Calculated properties

r²SCAN+rVV10 run on bare Co(0001), reaction C5H14NSi* → CH3* + C4H11NSi* at a full inhibitor layer of (dimethylamino)trimethylsilane (bound by SiMe3(NMe2) → SiC5H14N* + ½ H2; 2.0 per nm²), 1.47 nm² cell finished: d_TS(Si–C) of the bond cleaved in the reaction = 2.02 Å, lower bound on the saddle-point imaginary frequency = 118 cm-1, E_a(with ZPE) − E_a(without ZPE) = -0.05 eV
transition-state theory on rev-vdW-DF2//r²SCAN+rVV10 run on clean Pt(111) surface, reaction Ru(tmm)(CO)3 → Ru(tmm)(CO)3* (between the inhibitors; Ru(tmm)(CO)3 = tricarbonyl(trimethylenemethane)ruthenium) at a full inhibitor layer of pyridine (bound by pyridine → C5H4N* + ½ H2; 4.2 per nm²), less one molecule per cell,, 1.67 nm² supercell, gas pressure 10 Pa (remark: not checked against measurements; from a constrained structure, not a true saddle; the inhibitors move aside, over an unknown barrier; the top may be a constrained point on the way into the layer; with estimated vibrations) finished: log10 of the net rate per site in s⁻¹ at 150 °C, for this reaction in the absence of competing ones = -9.7, log10 of the net rate per site in s⁻¹ at 250 °C, for this reaction in the absence of competing ones = -8.1, log10 of the net rate per site in s⁻¹ at 350 °C, for this reaction in the absence of competing ones = -7.0
r²SCAN+rVV10 run on Ru(0001)-(2×2)-O (0.25 ML, hcp sites), reaction MoCl5 → MoCl4* + Cl* at a full inhibitor layer of (dimethylamino)trimethylsilane (bound by SiMe3(NMe2) → SiC3H9* + C2H6N*; 1.1 per nm²), in-plane cell area 1.76 nm² (remark: not checked against measurements; the inhibitors move aside, over an unknown barrier) finished: transition-state level, with the zero of energy at the separated reactants = -3.91 eV, activation energy from the adsorbed state = 0.40 eV, increase in TS energy caused by the inhibitor, relative to the uninhibited surface, each at its best site = 0.30 eV, reaction energy with the products still adsorbed, referenced to the separated reactants = -4.82 eV
rev-vdW-DF2//r²SCAN+rVV10 run on wurtzite CoO(0001) with 5.7 bridging OH per nm² (a model of cobalt's native oxide), carrying the product of Ru(EtCp)2 → C14H17Ru* + H* (by C-H scission, and then H2O leaves to the gas, taking the surface's OH with it), reaction Ru(EtCp)(C7H8)* + H2 → RuH(C7H8)* + EtCpH, in-plane cell area 1.40 nm² (remark: not checked against measurements; the precursor's own reaction is doubtful; this method nearly closes the oxide's gap) finished: reaction energy with the products still adsorbed, referenced to the separated reactants = 1.01 eV, E(separated products) − E(separated reactants), with the surface annealed = 1.02 eV